Computed values

crystal & space group & case & functional & remark & result \\
\hline
hexagonal-diamond germanium & P63/mmc, No. 194 & +2.4% (11-20) biaxial strain & AM05 & - & minimum optical phonon frequency ω_min at the Γ point (imaginary modes negative) 56.41 cm-1 \\
Nb3W & Pm-3n, No. 223 & - & hybrid DFT (HSE06) & - & heat of formation 0.1 eV per atom \\
HfNbSi2C4 & P3m1, No. 156 & -0.75% (0001) biaxial strain & hybrid DFT (HSE06) & - & volume per atom 12 A^3/atom \\
LuSc3C2Cl4 & Pm & - & MS-PBEl & doubtful & electron effective mass 0.58 mₑ \\
Zn2GeTe4 & I-42m, No. 121 & uniaxially strained by +0.75% along [100] & DFT (r2SCAN) & - & volume per atom 31 A^3/atom \\
Hf2TaV3N6 & R32, No. 155 & - & r2SCAN+SOC & - & DOS within ~0.4 eV of EF 0.419 states/eV per atom \\
BaMg2AgZn & I4mm, No. 107 & - & SevenNet-l3i5 (machine-learned potential) & - & volume per atom 27 A^3/atom \\
Pb4SSe2Te & Pmm2, No. 25 & - & hybrid DFT (HSE06) & - & heat of formation -0.5 eV per atom \\